Simulation summary

Crystal & Space group & Case & Theory & Remark & Calculated band gap E$_g$ [eV] \\
\hline
VH4O2Cl2 & C2/m & - & DD-r2SCANH & not the ground state & 5.56 \\
WGe$_2$ (001) surface & Pnma, No. 62 & 12.8 Å thick & DFT-r2SCAN & - & 0.00 \\
RbScS$_2$ & - & (11-20)-cut slab, with a thickness of about 10 Å & HISS & - & 3.20 \\
In$_8$GaSn$_6$ (10-11) surface & R-3, No. 148 & 13.6 Å thick & HISS & - & 0.00 \\